{"formula": "Ni at the Σ11 (113) symmetric tilt boundary about [1-10] in fcc Cu", "case": "substituting for Cu, 3.14 solute atoms per nm²", "xc": "DFT (r2SCAN)", "remark": "the solute's site lies off the boundary plane", "shortest Ni-Cu distance [Å]": 2.49, "Bader charge of the Ni solute [e]": -0.09, "expansion normal to the boundary, relative to the clean one [Å]": -0.04}